Compound, Case, Functional, Remark, "ΔE_seg (bulk Rh substitutional reference, negative = exothermic segregation) [eV]"
Ni-doped Σ3 (111)[1-10] symmetric tilt grain boundary of fcc Rh, "substitutional for Rh in the GB plane, 0.75 nm² per solute", DFT (r2SCAN), this method missed its lab check, -0.04